bare Ru(0001) surface relative to amorphous Al2O3 with 7.2 OH nm⁻², initial uptake of bis(ethylcyclopentadienyl)ruthenium after the inhibitor acetic acid (100 Pa; a layer with a one-molecule gap in each cell wherever it stays), p_precursor = 10 Pa / transition-state theory on r2SCAN+rVV10 (no better than guessing on published processes) (remark: this method missed its lab check on sticking probabilities; first steps on ideal surfaces, not a film's selectivity; one patch of a glass that a learned potential made; the slab has a lower form; this approach missed its lab check on selectivity; uptake on Al2O3 is rough; uptake on Ru(0001) is rough) / log10 uptake rate on Ru(0001) minus log10 uptake rate on Al2O3 at 150 °C 19.6 / log10 uptake rate on Ru(0001) minus log10 uptake rate on Al2O3 at 250 °C 16.0 / log10 uptake rate on Ru(0001) minus log10 uptake rate on Al2O3 at 350 °C 13.6